## Pd2BaSbP [I4/mmm]
r2SCAN results
interband imaginary permittivity ε″ at 3 eV: 9.5
interband imaginary permittivity ε″ at 5 eV: 6.6

## PtZnGe [P4/nmm]
r2SCAN results
Ge 4p orbital occupancy per atom: 2.7
mean energy of the filled germanium 4p states measured from the Fermi level: -4.19 eV

## rubidium chromium neptunium sulfide (Rb4CrNp3S8) [R-3m]
r2SCAN+rVV10 results
electric field gradient (EFG) Vzz at chromium nuclei: -0.52 ×10²¹ V/m²
EFG asymmetry parameter η at the Cr site: 0.00
magnitude of the Cr quadrupole coupling constant: 1.89 MHz
highest pure quadrupole resonance frequency of chromium: 0.945 MHz

## Mg4Ni5Bi4 intermetallic [R3m]
r2SCAN results
bare plasma frequency ωpl: 3.98 eV
rms Fermi velocity ⟨v_F²⟩^(1/2): 4.90 ×10⁵ m/s
λ × ρ0: 16.0 ×10⁻¹⁶ Ω m²
ħω_p,min: 3.06 eV
ωp,max: 4.36 eV
product of resistivity and electron mean free path along the most favourable axis: 13.3 ×10⁻¹⁶ Ω m²

## Mg3Cu2Ga4 intermetallic [C2/m]
r2SCAN results
unscreened Drude plasma frequency ħω_p: 6.19 eV
lowest bare plasma energy over all polarisations: 5.38 eV
lowest plasmon frequency: 13.42 eV
localised surface plasmon Q factor (−ε1/ε2) for 633 nm light: 0.14
solar energy absorption of an opaque layer: 28 %
visible transmittance T_vis at a film thickness of 10 nm: 15 %

## V2Pt intermetallic [Fmmm]
r2SCAN results
L* (CIELAB colour): 82
a* value: 0.00
CIELAB b* (+ yellow, − blue): 0.00
CIELAB chroma: 0.00

## actinium silver chromium oxide (AcAgCr2O8) [P-3m1]
r2SCAN results
V/N: 16.5 Å^3/atom

## PbAg2SiS4 [I222]
r2SCAN results
conduction-band effective mass: 0.56 m_0

## barium zinc iridium oxide (Ba2ZnIrO6) [Fm-3m]
r2SCAN results
magnitude of the Ir spin magnetic moment with spin-orbit coupling: 1.05 μ_B
magnitude of the O spin magnetic moment with spin-orbit coupling: 0.17 μ_B

## lanthanum yttrium germanide (La3YGe2) [Immm]
r2SCAN results
K0: 54 GPa

## strontium calcium copper antimonide (SrCaCu2Sb2) [P-3m1]
r2SCAN results
formation energy per atom: -0.81 eV/atom

## MnTi3V2(PO4)6 [R3]
r2SCAN+U results
K0: 129 GPa

## TlInF2 [P4mm]
r2SCAN+rVV10 shifted to the HSE06 gap results
calculated absorption onset relative to the band gap: 0.76 eV
energy at which direct absorption first reaches 10 per micrometre: 2.45 eV
direct absorption coefficient at 589 nm: 6.8 per μm
ideal solar cell efficiency for a 0.5 μm thick absorber with direct absorption only: 12.2 %

## Zr4BTe4 [C2/m]
r2SCAN results
N_4d(EF) of Zr in states/(eV·Zr atom): 0.52
N_2p(EF) of B in states/(eV·B atom): 0.046
N_5s(EF) of Te in states/(eV·Te atom): 0.002
N_5p(EF) of Te in states/(eV·Te atom): 0.085

## PdCu6Au intermetallic [P-6m2]
r2SCAN results
interband imaginary permittivity ε″ at 0.5 eV: 51
interband imaginary permittivity ε″ at 0.75 eV: 66
interband imaginary permittivity ε″ at 1 eV: 21
interband imaginary permittivity ε″ at 1.25 eV: 14
interband imaginary permittivity ε″ at 1.5 eV: 13
interband imaginary permittivity ε″ at 2 eV: 13

## BaMg2Tl2 [I4/mmm]
r2SCAN results
L* (CIELAB colour): 81
a* value: 0.00
CIELAB b* (+ yellow, − blue): 10
CIELAB chroma: 10

## lead(II) tellurate [C2/c]
r2SCAN results
distance between the nearest tellurium and oxygen atoms: 1.87 Å
distance between the nearest lead and oxygen atoms: 2.34 Å

## cesium iron bromide (Cs2FeBr4) [P-1]
HSE06 results
magnitude of the largest Fe magnetic moment within atomic spheres: 3.53 μ_B

## cesium neptunium plutonium telluride (Cs3NpPu3Te8) [R-3m], 237Np nuclear gamma resonance (NGR) spectrum
r2SCAN+rVV10 results
Np Mössbauer shift δ (w.r.t. NpAl2): 5 mm/s

## Nb2V3Mn intermetallic [R-3m]
r2SCAN results
distance between the nearest vanadium and manganese atoms: 2.47 Å
distance between the nearest niobium and vanadium atoms: 2.88 Å

## lithium strontium gallium phosphide (LiSrGaP2) [C2/m]
HSE06 results
calculated direct gap Eg^dir: 1.58 eV
calculated electronic band gap Eg with SOC included: 1.43 eV

## Y8AsP3Se4 [R-3m]
r2SCAN results
distance between the nearest yttrium and phosphorus atoms: 2.78 Å
distance between the nearest yttrium and arsenic atoms: 2.83 Å
distance between the nearest yttrium and selenium atoms: 2.92 Å

## titanium tungsten germanide (TiWGe) [Pnma]
r2SCAN results
interband imaginary permittivity ε″ at 3 eV: 16
interband imaginary permittivity ε″ at 5 eV: 8.5

## cesium thallium bismuth bromide (Cs2TlBiBr6) [P21/c]
r2SCAN+rVV10 results
distance between the nearest bismuth and bromine atoms: 2.86 Å
distance between the nearest thallium and bromine atoms: 3.16 Å
distance between the nearest cesium and bromine atoms: 3.60 Å